Calculated properties

compound	system	functional	remark	Si(attacked)–O(molecule) distance [Å]
porous organosilicate glass (SiCOH) with two methyl groups to three Si (modelled as Si27C18O45H54)	reaction Si-CH3 + CH3OH → Si-OCH3 + CH4 of one molecule with one Si-CH3 bond, at one 1.83 Å bond picked as typical, with the attacked Si bonded to 3 O and 1 C, and the leaving C to 3 H and 1 Si at angles of 110°, 110° and 112° to the bond, in the product	r2SCAN+rVV10	the glass is a bond-switching model	1.62